Simulation summary

At the r²SCAN level, zirconium incorporated on the scandium sublattice in bixbyite Sc2O3 (substitutional site 8a, coordination number 6 with O ligands, mean bond length at the site 2.12 Å) shows a nearest-neighbour Zr–O distance, charge state 0 of 2.16 Å, a magnitude of the Zr displacement from its lattice site for defect charge 0 of 0.00 Å, a nearest-neighbour Zr–O distance, charge state -1 of 2.09 Å and a magnitude of the Zr displacement from its lattice site for defect charge -1 of 0.30 Å.
According to DD-RSH-CAM, zirconium incorporated on the silicon sublattice in sinoite (Si2ON2) has a nearest-neighbour Zr–O distance, charge state +1 of 1.96 Å, a magnitude of the Zr displacement from its lattice site for defect charge +1 of 0.27 Å, a nearest-neighbour Zr–O distance, charge state 0 of 1.90 Å, a magnitude of the Zr displacement from its lattice site for defect charge 0 of 0.21 Å, a nearest-neighbour Zr–O distance, charge state -1 of 1.93 Å and a magnitude of the Zr displacement from its lattice site for defect charge -1 of 0.35 Å.
According to DD-RSH-CAM, zirconium incorporated on the tantalum sublattice in LiNbO3-type TaLiO3 has a nearest-neighbour Zr–O distance, charge state +3 of 1.92 Å, a magnitude of the Zr displacement from its lattice site for defect charge +3 of 0.34 Å, a nearest-neighbour Zr–O distance, charge state -1 of 2.01 Å and a magnitude of the Zr displacement from its lattice site for defect charge -1 of 0.01 Å.
At the r²SCAN level, zirconium incorporated on the niobium sublattice in B-Nb2O5 (remark: this charge state isn't settled) shows a nearest-neighbour Zr–O distance, charge state +1 of 1.96 Å and a magnitude of the Zr displacement from its lattice site for defect charge +1 of 0.22 Å.